Computed values

- rhombohedral strontium titanate (SrTiO3) (R-3c): MACE-MPA-0 (machine-learned potential) E_f -3.30 eV/atom [experiment: SrTiO3 (Pm-3m): formation enthalpy -398.9 kcal/mol]
- Rb2CsNbO4 (I-42m): DFT-HSE06 E_f -2.19 eV/atom
- tetragonal potassium pentafluoroaluminate (K2AlF5) (P4/mmm): DFT-r2SCAN E_f -3.54 eV/atom
- cubic Ca2C (Fm-3m): DFT-PBEsol E_f 0.30 eV/atom
- MgCoNi2C (P4/mmm): DFT-r2SCAN E_f -0.08 eV/atom
- Ga2S2Te (Cc): DFT-PBEsol E_f -0.52 eV/atom
- Cs2KRbSeS (I212121): DFT (LDA) E_f -1.10 eV/atom
- orthorhombic Au3Sr2Si (Pmm2): DFT-PBEsol E_f -0.66 eV/atom
- cubic NbLaSr2O6 (Fm-3m): DFT (LDA) (remark: doubtful: it includes the strain energy of another functional's geometry) E_f -3.21 eV/atom
- tetragonal AuRb2Br (P4/mmm): WC E_f -0.98 eV/atom
- hexagonal Zn3Ni2Sr (P6/mmm): DFT-PBEsol E_f -0.23 eV/atom
- orthorhombic AlCdNO (Pmc21): DFT-r2SCAN E_f -1.48 eV/atom
- tetragonal GaPdBa (P4/nmm): DFT-r2SCAN E_f -0.65 eV/atom
- tetragonal Pb4CaSe4S (I4/m): DFT-PBEsol E_f -0.84 eV/atom
- hexagonal Nb3Ti2N5 (P-6m2): DFT-PBEsol E_f -1.43 eV/atom
- trigonal V6GeSn5 (P3m1): r2SCAN+rVV10 (remark: doubtful: it includes the strain energy of another functional's geometry) E_f 0.66 eV/atom